r2SCAN predicts that a (101) slab of monoclinic Pt2OsMo3 [P2_1/m] has an adsorption energy of H2O by r2SCAN of -0.64 eV, an adsorption energy of NH3 by r2SCAN of -1.17 eV and an adsorption energy of H2O less that of NH3 by r2SCAN of 0.53 eV.
r2SCAN+U gives the (10-10) surface of Ca7BeMn8Te8O48 [P3] (remark: may be polar) a surface energy of 1.33 J/m2.